DFT results

1. α-cristobalite SiO2(101) with 4.9 single silanols per nm², reaction O-[C3H9Si]* + MoO2Cl2 → O-MoOCl2(O[C3H9Si])* at a full inhibitor layer of (dimethylamino)trimethylsilane (bound by SiMe3(NMe2) + H* → SiC3H9* + C2H7N; 2.5 per nm²), 1.63 nm² cell: r2SCAN+rVV10 min of the two reacting Si-O distances at the TS 2.04 Å, longer reacting Si–O bond distance at the saddle point 2.15 Å, transition-state Mo–O distance (reacting atoms) 2.11 Å